Computed values

the gas-phase ion-pair formation e⁻ + ScCl3(NMe3) → ScCl3⁻ + NMe3⁺ + e⁻ / B2GP-PLYP-D3(BJ)//ωB97X-D3(BJ) (remark: not checked against measurements) / thermodynamic threshold (T = 0 K) 7.89 eV
acetic-acid-mediated cleavage of the Si-N bond of SiF$_{3}$-N(SiH$_{3}$)$_{2}$ in water (cluster model of silicon nitride), 3 further explicit waters, etchant at 1 mol/L, associative path / LC-ωPBE-D3(BJ)/SMD//B3LYP-D4 (remark: this method missed its lab check; the change with temperature is unreliable; another of the molecules may react from a side branch more easily; ωB97M-V's Si-N barriers are far below those from measured etch rates) / log10 of the pseudo-first-order Eyring rate constant per bond in s⁻¹ at 80 °C and 1 mol/L etchant 5.1
beta-gallia (C2/m), Fe$_\text{Ga}$-Cl$_\text{O}$ pair, charge +1, spin 5/2, on the O site with 3 Ga at a mean 1.91 Å and the Ga site with 6 O at a mean 2.00 Å, about C1 symmetry, nucleus: O with 2 Ga at 1.84 to 1.95 Å and 1 Fe at 1.95 Å, 1.95 Å from the atom with the most spin / DFT-HSE06 / Fermi contact hyperfine coupling a$_{iso}$ of ¹⁷O -14.7 MHz / axial component of the ¹⁷O hyperfine tensor, (A∥ − A$_{iso}$)/2 -2.75 MHz / e²qQ/h for ¹⁷O 4.50 MHz / electric field gradient asymmetry parameter 0.78 / Voronoi atomic spin population ρ 0.147 electrons / s-projected spin magnetization within the atom's PAW sphere 0.009 electrons
Ga3AlP4 (P-43m), interstitial B, an ordered alloy, with the pure elements as reservoirs / r²SCAN with HSE06 band edges (remark: a lower state may be missing; not checked against measurements) / defect formation energy with E$_{F}$ halfway between the VBM and CBM 3.99 eV / q minimizing the formation energy E$_{f}$(q) at E$_{F}$ = E$_{g}$/2 above the VBM 1 e
Os$_{2}$Al$_{3}$ (I4/mmm), free-standing 0.63 nm diameter [110] nanowire, 10 atoms per repeat, as Al6Os4 / DFT-r2SCAN (remark: magnetic here, unlike the bulk, perhaps spuriously; functionals differ widely on its moments; another spin state competes) / largest atomic moment, m$_{max}$ 0.10 μ_B / minimum local magnetic moment (negative if antiparallel to the largest) 0.00 μ_B / sum of local magnetic moments per 10-atom cell 0.40 μ_B
reaction Al(CH3)(Cp)* → Al(Cp)* + CH3* on Al/Cu-terminated θ-CuAl2(101) / RPBE//rev-vdW-DF2 / forward activation barrier from the adsorbed reactant 0.50 eV
bare Si(111)-(2×2) with adatoms and rest atoms, etch step PF3(g) → F (on 1 Si) + PF2 (on 1 Si), with the surface's Si-Si and Si-Si parted, and Si-Si formed (PF3 breaking its P-F bond), 1.54 nm² cell / RPBE//r²SCAN+rVV10 (remark: not checked against measurements; a lower path may exist) / activation barrier relative to the adsorbed state 0.95 eV / TS energy relative to separated reactants 1.04 eV / reverse barrier 2.25 eV / E$_{a}$,overall (largest rise from any state to a later one) 1.04 eV
AlI$_{3}$ adsorbed on the PF$_{3}$-precovered (3.0 nm⁻²), Al/Rh-terminated RhAl(110) surface, 1.01 nm² cell / rev-vdW-DF2 (remark: a bond is so stretched that an adsorbate may be little more than its pieces; an adsorbed state may be short-lived; it may split as it lands) / shortest Al-Rh distance (adsorbate Al, surface Rh) 2.41 angstrom / shortest aluminum-aluminum bond from adsorbate to surface 2.85 angstrom / shortest I-Rh distance (adsorbate I, surface Rh) 2.79 angstrom / shortest I-Al distance (adsorbate I, surface Al) 2.84 angstrom / Al–I bond distance in the adsorbate 2.50 angstrom
SiCl$_{3}$ on the Si-terminated (110) surface of Mo$_{3}$Si precovered with 8.9 C/nm², 1.35 nm² cell / optB88-vdW//rev-vdW-DF2 (remark: the same calculation in rev-vdW-DF2 missed its lab check on clean surfaces; the surface itself rearranges; an adsorbed state may be short-lived; may include a further rebuilding of the surface) / energy of formation from HCl(g), SiH$_{4}$(g) and H$_{2}$(g) -3.57 eV / coverage-induced change in adsorption energy from the clean surface (positive if weaker) 0.25 eV
monoclinic HfO2 (P21/c), S on O's site next to a vacancy of O, in its lowest form at each charge / DFT-r2SCAN (remark: not checked against measurements) / relaxation volume ΔV$_{rel}$ of the +1 charge state, Fermi energy at the valence band edge 2.2 Å^3 / relaxation volume in charge state +1 with the Fermi level at the conduction band minimum 3.1 Å^3
interstitial O near the interface of SiO2 on the polar faces of 4H-SiC (model 3), 0.7 Å into the amorphous SiO2 from interface 1, the Si face, (0001), of 4H-SiC against SiO2, bonded to 1 C + 1 Si at charge +2, bonded to 2 Si at charge -2, Fermi level at the VBM of 4H-SiC, against O2 molecules / DFT-r2SCAN (remark: one site in one model; not checked against measurements) / defect formation energy E$_{f}$ for q = +2 -3.71 eV / defect formation energy E$_{f}$ for q = +1 -3.60 eV / defect formation energy E$_{f}$ for q = 0 -3.64 eV / defect formation energy E$_{f}$ for q = -2 2.63 eV
amorphous In-Ga-Zn-O (In:Ga:Zn = 1:3:6), O atom (bonded to 1 Ga and 3 Zn; 3.63 Å from the defect) at an O vacancy (charge 0; the missing O was bonded to 1 Ga and 3 Zn; nearest metals Zn at 1.5 Å, Ga at 2.2 Å, Zn at 2.4 Å, Zn at 2.6 Å and Ga at 3.1 Å) / DFT-r2SCAN (remark: such values missed their lab check; a learned potential made the glass; it may ionize in a larger cell) / nuclear quadrupole coupling constant C_Q of ¹⁷O 2.33 MHz / quadrupolar asymmetry parameter η$_{Q}$ 0.59
F$_{2}$/Si$_{0.5}$Ge$_{0.5}$(100) with OH bonded to the dimer Si and H bonded to the dimer Ge, alternating from side to side along the row, coverage 0.82 per nm², reacted: split into 2 × F (on Si), 1 F-F bond opened / r²SCAN+rVV10 (remark: not checked against measurements; one random arrangement of the alloy) / adsorption energy with surface reaction, referenced to the gas-phase molecule (exothermic negative) -8.20 eV
ordered In$_{0.5}$Al$_{0.5}$P (P$\bar{4}$m2), Mo$_\text{Al}$ center / DFT-HSE06 (remark: less sure for a partly filled d or f shell) / transition level ε(+1/0) measured from the VBM 1.13 eV / donor ionization energy (+1/0) 1.13 eV / acceptor ionization energy (0/-1) 1.72 eV / transition level ε(0/-1) measured down from the CBM 0.55 eV
clean (001)-oriented monoclinic ZrO$_{2}$ surface, surface O atom (bonded to H and 2 Zr; 0.1 Å below the adsorbate-free surface's top heavy atom) beside reacted MeOH (split into CH3O (on Zr) and H (on O)), coverage 0.93 per nm² / HSE06 ΔSCF on r²SCAN+rVV10 geometries (remark: its lab check passed, but had no case like this; the surface is metastable, as it has a lower form; other products may be lower) / O 1s core-level binding energy (CLBE, from the surface's pre-adsorption vacuum level, aligned to one measured peak) 537.01 eV / O 1s core-level shift with respect to the substrate line 1.33 eV
amorphous ternary oxide containing indium and zinc in a mole ratio of 1 to 5, O atom (neighbours Zn at 2.02 Å (which has 4 O), Zn at 2.03 Å (4 O), In at 2.10 Å (5 O), In at 2.23 Å (5 O)), defect-free, quenched sample 4, 1 eV broadening, energy scale calibrated to ZnO's measured peak / LAK with a full core hole on r²SCAN geometries (remark: not checked against measurements; a learned potential made the glass) / σ$_{peak}$ (O K-edge absorption, 1st of 4 peaks) 0.96 Mb / O K-edge XANES peak height (absolute cross section, 2nd of 4 peaks) 0.73 Mb / σ$_{abs}$ at the 3rd of 4 O K-edge peaks 0.48 Mb / O K-edge absorption cross section at the 4th of 4 peaks 0.40 Mb